First-principles data

At the TASK on r2SCAN geometries level, the twin-like I3 (T2) stacking fault on (0001) planes in hexagonal InAs (indium monoarsenide) in P6<sub>3</sub>mc, no. 186 (spacing between periodic images d = 57 Å) (remark: not checked against measurements; a shift away from the gap comes only from the repetition) shows a theoretical narrowing of the energy gap E<sub>g</sub> of 0.009 eV, a valence band edge shift with respect to the perfect crystal of -0.003 eV and a conduction band offset relative to the perfect crystal (positive upward) of -0.012 eV.
At the TASK on r2SCAN geometries level, the anti-phase boundary on the (110) plane in cubic CdTe (cadmium(II) telluride) in F-43m, no. 216 (after in-plane rigid-body translation from the ideal structure, 3% compressive strain normal to the plane, including work against the constant stress, fault spacing 30 Å) (remark: not checked against measurements) shows a theoretical narrowing of the energy gap E<sub>g</sub> of 0.852 eV, a valence band edge shift with respect to the perfect crystal of 0.533 eV and a conduction band offset relative to the perfect crystal (positive upward) of -0.319 eV.
At the TASK on r2SCAN geometries level, the inversion domain boundary of the type IDB* on (10-10) in CdSe in P63mc (after sliding sideways from the ideal structure, repeated every 30 Å) (remark: not checked against measurements; a shift away from the gap comes only from the repetition) shows a theoretical narrowing of the energy gap E<sub>g</sub> of -0.012 eV, a valence band edge shift with respect to the perfect crystal of 0.009 eV and a conduction band offset relative to the perfect crystal (positive upward) of 0.021 eV.
At the TASK on r2SCAN geometries level, the intrinsic stacking fault on (111) in SiC in F-43m (under 3% tensile strain along the plane's normal, counting the work against that constant stress, repeated every 52 Å) (remark: not checked against measurements; a shift away from the gap comes only from the repetition; not converged with the faults' spacing) shows a theoretical narrowing of the energy gap E<sub>g</sub> of 0.018 eV, a valence band edge shift with respect to the perfect crystal of 0.052 eV and a conduction band offset relative to the perfect crystal (positive upward) of 0.034 eV.
At the DFT-r2SCAN level, the twin-like I3 (T2) stacking fault on (0001) planes in hexagonal Ge (germanium) in P6<sub>3</sub>/mmc, no. 194 (spacing between periodic images d = 53 Å) (remark: not checked against measurements; a shift away from the gap comes only from the repetition) shows a theoretical narrowing of the energy gap E<sub>g</sub> of -0.027 eV, a valence band edge shift with respect to the perfect crystal of -0.018 eV and a conduction band offset relative to the perfect crystal (positive upward) of 0.009 eV.
According to HSE06 on r2SCAN geometries, the IDB* inversion domain boundary on (11-20) in hexagonal ZnO (zinc monoxide) in P6<sub>3</sub>mc, no. 186 (spacing between periodic images d = 29 Å) (remark: not checked against measurements; a shift away from the gap comes only from the repetition) has a theoretical narrowing of the energy gap E<sub>g</sub> of 0.001 eV, a valence band edge shift with respect to the perfect crystal of 0.016 eV and a conduction band offset relative to the perfect crystal (positive upward) of 0.015 eV.
At the DFT-r2SCAN level, the ISF lying in the (111) plane of cubic ZnSe (zinc monoselenide) in F-43m, no. 216 (spacing between periodic images d = 46 Å) (remark: not checked against measurements; a shift away from the gap comes only from the repetition) shows a theoretical narrowing of the energy gap E<sub>g</sub> of -0.004 eV, a valence band edge shift with respect to the perfect crystal of 0.005 eV and a conduction band offset relative to the perfect crystal (positive upward) of 0.009 eV.